First-principles data

Compound; Space group; Theory; Result
AlSiCN; #156; DFT-HSE06; static relative permittivity 9.3
tetragonal PdS; -; r2SCAN+rVV10; "shear elastic modulus 35 GPa; E-modulus 97 GPa"
Ga8Cd8AsP7S8; #1; r2SCANh; volume per atom 22.6 Å³/atom
CuCaF4; #140; r2SCAN+U; net magnetization 0.00 μB/atom